[HSE06-D3(BJ)//r2SCAN+rVV10] fluorinated (-111) facet of m-ZrO2 carrying 18.0 F per square nanometre, ligand transfer F* + AlCl3 → Cl* + AlFCl2, which hands Cl to a top Zr atom (originally bonded to 5 F and 3 O), 1.33 nm² cell (remark: r2SCAN+rVV10 missed its lab check on barriers; a higher saddle may lie on the way; the starting site has a lower form; the surface is metastable, as it has a lower form): activation barrier (from the adsorbed state) = 0.78 eV, transition-state energy (relative to the separated reactants) = -0.78 eV, reverse barrier (from the adsorbed products) = 0.01 eV, overall barrier (largest rise from any state to a later one, desorption included) = 1.68 eV
[HSE] diamond cubic Si, divacancy (V(Si)–V(Si)), net spin 1 μB at charge -1 and 0 μB at charge -2 (remark: the spin is unsure; may be a broken-symmetry spin state; the carrier changes its orbital on the way; such barriers missed their lab check, and real ones can be far lower): classical capture barrier from the configuration-coordinate curves (electron capture at charge -1) = 0.00 eV, Marcus capture barrier (electron capture at charge -1) = 0.00 eV, Marcus capture barrier (hole capture at charge -2) = 0.80 eV
[r2SCAN on r2SCAN+rVV10 geometries] OH-terminated anatase TiO2(001) (4.7 terminal OH nm⁻²), surface Ti atom (bonded to 5 O; 1.7 Å below the surface's top heavy atom; one of 9 alike) (remark: the real surface's full reconstruction is left out): Bader charge of Ti (ground state) = 2.28 e, Bader charge of Ti (with the core hole, counting its charge) = 2.09 e, range of the initial-state Ti 2p3/2 shifts over the like atoms (highest less lowest) = 0.45 eV
[PW6B95-D3(BJ)//ωB97X-D3(BJ)] gas-phase ligand exchange Ru(C2H5)Cp(CO)2 + AlCl3 → Ru(C2H5)Cl(CO)2 + AlCpCl2 (remark: not checked against measurements): reaction enthalpy at 298 K = 137.5 kJ/mol
[B2GP-PLYP-D3(BJ)//ωB97X-D3(BJ)] gaseous C2HCl3, name: trichloroethylene (remark: not checked against measurements): anion vertical detachment energy = 2.80 eV
[PBE0-D3(BJ)//ωB97X-D3(BJ)] the gas-phase dissociative ionization e⁻ + AgO → Ag + O⁺ + 2 e⁻ (remark: not checked against measurements): thermochemical threshold energy at 0 K = 15.74 eV
[LC-ωPBE-D3(BJ)/SMD//B3LYP-D4 with no outer waters] aqueous conversion of [Co(H2O)6]³⁺ (octahedral, singlet) to [Co(H2O)6]³⁺ (octahedral, quintet) (remark: not checked against measurements): standard Gibbs energy change at 25 °C = 44.9 kJ/mol
[PBEsol ΔSCF on r2SCAN+rVV10 geometries] bare RuAl(110), surface Ru atom (bonded to H, 6 Al and 4 Ru, and to C of the adsorbate; 0.2 Å above the adsorbate-free surface's top heavy atom; one of 2 alike) beside intact adsorbed (benzene)(1,3-cyclohexadiene)ruthenium, coverage 1.00 per nm² (remark: its lab check passed, but had no case like this; partly dissociated, with a bond stretched by over 18%; its calibration, in a metal, may not carry over; at best metastable, as a reacted form is lower): core-level Ru 3d5/2 binding energy (from the Fermi level, calibrated to one measured line) = 278.95 eV
[r2SCAN+rVV10] 2H-WSe2, substitutional Ir impurity at the W site (Ir(W)): Bader charge of the Ir atom (defect charge +1) = 0.04 e, Bader charge of the Ir atom (defect charge 0) = 0.07 e, Bader charge of the Ir atom (defect charge -1) = -0.03 e
[RPBE on rescaled rev-vdW-DF2 geometries] Ga in place of one Cu atom 2.5 Å below the Cu(110) surface (remark: the same calculation in rev-vdW-DF2 missed its lab check on pure metals): substitution energy (Ga taken from gaseous GaH3 minus 3/2 H2, Cu returned to solid Cu) = -1.50 eV, segregation energy (from the like site 3.7 Å deep, negative if this site is favored) = 0.00 eV
[PBEsol (partly with r2SCAN force constants) + T-matrix and Boltzmann transport] 4H-SiC, substitutional Na impurity at the Si site (Na(Si)), 4H polytype, quasi-cubic (k) Si site, charge -3, no free-carrier scattering, averaged over directions (remark: the same calculation in r2SCAN missed its lab check on dopants that give free carriers; the defect's scattering is probably a little low; from a small supercell, whose images affect the defect strongly): threshold defect concentration (lowering the lattice thermal conductivity at 300 K by 10%) = 5e+18 cm⁻³, threshold defect concentration (lowering the lattice thermal conductivity at 300 K by 50%) = 9.7e+19 cm⁻³
[HSE] alpha-quartz SiO2, vacancy–C defect pair (V(O)–C(Si)), charge +1, spin 1/2, about C1 symmetry, nucleus: O with 1 C at 1.27 Å and 1 Si at 1.70 Å, 3.95 Å from the atom with the most spin (remark: this charge is never the stable one): isotropic ¹⁷O hyperfine coupling a = -3.92 MHz, axial ¹⁷O hyperfine coupling b (A∥ = a + 2b) = -0.86 MHz, quadrupole coupling eQVzz/h of ¹⁷O = -9.75 MHz, field-gradient asymmetry η = 0.68, net spin on the atom (in its Voronoi cell) = 0.015 electrons, net p spin on the atom (in its PAW sphere) = 0.003 electrons
[ωB97M-V//ωB97X-D3(BJ)] the gas-phase dissociation PhCOOH⁺ → C7H5O2⁺ (SMILES [O]C(=O)c1ccccc1) (rearranged) + H, parent molecule: benzoic acid (remark: not checked against measurements): dissociation energy at 0 K = 2.70 eV
[r²SCAN] amorphous InGaZnO4 with a low mass density of 5.24 g cm⁻³, O atom (bonded to 1 In and 2 Ga; 2.43 Å from the defect) at an O vacancy holding one H (charge -1; as H on metal; the missing O was bonded to 2 In, 1 Ga and 1 Zn; nearest metals Zn at 1.8 Å, Ga at 1.9 Å, In at 2.0 Å, In at 2.6 Å and In at 3.8 Å) (remark: not checked against measurements; a learned potential made the glass; it may ionize in a larger cell; metals trap two of the electrons, and in HSE06 such forms are almost never as stable as charge +1; without the cell's charged background, about 0.2 eV higher per unit of positive charge; with the core hole its sign may differ): initial-state O 1s binding-energy shift (relative to its element's mean in the defect-free film) = 0.41 eV, initial-state O 1s binding-energy shift (relative to the same atom without the defect) = 0.17 eV
[LC-ωPBE-D3(BJ)/SMD//B3LYP-D4] splitting of SiF3-OSiH3 (model cluster for SiO2) at its Si–O bond by the OH⁻ anion together with the N(CH3)4⁺ cation in aqueous medium, 3 further explicit waters, etchant at 1 mol/L, its parts already together, associative path (remark: this method missed its lab check; no saddle was found, so a constrained structure stands in for it; in ωB97M-V/SMD it lies below a neighboring minimum, so is no barrier from that side): Gibbs energy of the first transition state relative to the separated reactants (Si-O forms and H transfer, 25 °C) = 28.3 kJ/mol
[DFT-LDA] Zn-Ti co-doped wurtzite AlN with 16.7% Zn and 16.7% Ti on the cation sites, (0001) film at 0% biaxial strain, one quasi-random Al32Zn8Ti8N48 cell, single domain (remark: the same calculation in r2SCAN+rVV10 missed its lab check): piezoelectric constant d33,f of a clamped film (along its normal) = 6.36 pm/V
[rev-vdW-DF2] an adlayer of Cp on Ru(0001), 1.02 nm² cell: work function (3.9 per nm²) = 3.60 eV, mean Bader charge per adsorbate (3.9 per nm²) = -0.51 e
[HSE06 ΔSCF on r2SCAN+rVV10 geometries] clean α-Al2O3(0001), N atom (bonded to 2 C and Zr) of intact adsorbed Zr(NMe2)4, coverage 0.73 per nm² (remark: its lab check passed, but had no case like this): core-level N 1s binding energy (from the vacuum level of the adsorbate-free surface, calibrated to one measured line) = 402.81 eV
[r²SCAN] a-InZnO (In:Zn = 1:2), In atom (bonded to 5 O; to 6 O without the defect; 2.19 Å from the defect) at an O vacancy (charge 0; the missing O was bonded to 2 In and 3 Zn; nearest metals Zn at 2.0 Å, In at 2.0 Å, Zn at 2.1 Å, In at 2.2 Å and Zn at 2.5 Å) (remark: not checked against measurements; a learned potential made the glass; it may ionize in a larger cell; with the core hole its sign may differ): initial-state In 1s binding-energy shift (relative to its element's mean in the defect-free film) = 0.12 eV, initial-state In 1s binding-energy shift (relative to the same atom without the defect) = 0.35 eV
[r2SCAN-D4//ωB97X-D3(BJ)] gas-phase dissociative ionization e⁻ + SiH3(hmds) → SiH2(hmds) + H⁺ + 2 e⁻, hmds: bis(trimethylsilyl)amido (remark: not checked against measurements): thermochemical threshold energy at 0 K = 17.26 eV
[PBEsol on HSE06 geometries] Si2N2O (Cmc21), silicon–oxygen divacancy (V(Si)–V(O)), charge -1, spin 1/2, about C1 symmetry, nucleus: Si with 3 N at 1.63 to 1.78 Å and 1 O at 1.67 Å, 4.45 Å from the atom with the most spin: net spin on the atom (in its Voronoi cell) = 0.009 electrons
[r2SCAN+rVV10] fluorinated (-111) facet of m-HfO2 carrying 18.3 F per square nanometre, ligand transfer F* + Hhfac → hfac* + HF, which hands hfac to a top Hf atom (originally bonded to 5 F and 3 O), 1.31 nm² cell (remark: this method missed its lab check on barriers; the barrier may be largely the molecule's release from another site; the starting site has a lower form; the surface is metastable, as it has a lower form): activation barrier (from the adsorbed state) = 1.24 eV, transition-state energy (relative to the separated reactants) = 0.33 eV, reverse barrier (from an intermediate) = 1.08 eV
[a mean-field microkinetic model on rev-vdW-DF2 (worse than guessing on published processes)] thermal-mode ALD of CoSi, step 1 CoH(PF3)4, step 2 Si2Cl6, step 3 H2, on the CoSi(100) growth surface with both Co and Si in the terminating layer, doses: 10 Pa for 2 s then 100 Pa for 10 s then 100 Pa for 10 s, with 5 s purges (remark: this model missed its lab check; growth from the precursor alone may be false; no growth of CoSi, with solid Co2P favoured; that may be false, as this functional puts deposition too far uphill): net Co growth per cycle (400 °C) = 0.023 atoms/nm², net Si growth per cycle (400 °C) = 0.0078 atoms/nm²
[RPBE + defect scattering theory] Al3Nb (I4/mmm), Cu on Nb's site, D022 structure (remark: not checked against measurements; only the initial slope, as a whole at.% may add far less; may not be converged with the cell's size): residual resistivity in the dilute limit (averaged over directions) = 84.6 μΩ cm per at.%
[transition-state theory with Eckart tunneling on ωB97M-V//ωB97X-D3(BJ)] the gas-phase ligand exchange Co(acac)2 + AlH3 → CoH(acac) + AlH2(acac), acac: acetylacetonate (remark: not checked against measurements; in ωB97M-V at 300 °C it's limited by collisions, so only an upper bound; one step's saddle wasn't found in DFT; overstated, as the saddle lies below the reactants): log10 of the rate constant in cm³ molecule⁻¹ s⁻¹ (100 °C, high-pressure limit) = -9.4, log10 of the rate constant in cm³ molecule⁻¹ s⁻¹ (200 °C, high-pressure limit) = -9.3, log10 of the rate constant in cm³ molecule⁻¹ s⁻¹ (300 °C, high-pressure limit) = -9.3, log10 of the rate constant in cm³ molecule⁻¹ s⁻¹ (400 °C, high-pressure limit) = -9.2
[HSE06 on r2SCAN geometries] a-GaZnO (Ga:Zn = 1:1), Ga atom (bonded to 4 O; 3.38 Å from the defect) at interstitial H (charge -1; as H on metal; nearest metals Zn at 1.7 Å, Zn at 1.8 Å, Ga at 2.5 Å, Zn at 3.1 Å and Ga at 3.3 Å) (remark: such values missed their lab check; a learned potential made the glass; usually not the lowest form at this charge): quadrupole coupling C_Q of ⁷¹Ga = -17.6 MHz
[BEEF-vdW on rescaled rev-vdW-DF2 geometries] Mo_Rh defect 4.3 Å beneath the Al/Rh-terminated (110) surface of RhAl (remark: the same calculation in rev-vdW-DF2 missed its lab check on pure metals): substitution energy (Mo taken from solid Mo, Rh returned to solid Rh) = 2.55 eV
[r2SCAN-D4//ωB97X-D3(BJ)] gaseous W(CO)2(N2), name: dicarbonyl(dinitrogen)tungsten: electronic energy of the triplet relative to the singlet = 0.42 eV
[r2SCAN+rVV10] PH3 adsorbed on the clean Mo(110) surface, coverage 0.89 per nm², reacted: split into P (on Mo) and 3 × H (on Mo), 3 P-H bonds opened (remark: this method missed its lab check; other products may be lower): reactive adsorption energy from the gas (negative if exothermic) = -4.94 eV
[CCSD(T)//ωB97X-D3(BJ)] gas-phase ion-pair formation e⁻ + Si(O)Me2 → SiMe2⁺ + O⁻ + e⁻ (remark: not checked against measurements): thermochemical threshold energy at 0 K = 12.99 eV
[ωB97M-V//ωB97X-D3(BJ)] gas-phase silylation Pt(MeCp)(CH3)3 + SiH2Cl2 → Pt(SiHCl2)(MeCp)(CH3)2 + CH4 (remark: not checked against measurements): reaction enthalpy at 298 K = -156.8 kJ/mol, Gibbs energy of reaction at 100 °C and 1 bar = -140.4 kJ/mol, Gibbs energy of reaction at 200 °C and 1 bar = -135.8 kJ/mol, Gibbs energy of reaction at 300 °C and 1 bar = -131.1 kJ/mol, Gibbs energy of reaction at 400 °C and 1 bar = -126.3 kJ/mol
[r2SCAN-D4//ωB97X-D3(BJ)] the gas-phase dissociation RhH2Cl → RhHCl + H (remark: not checked against measurements; a species has a lower, rearranged form): bond dissociation energy at 0 K = 2.82 eV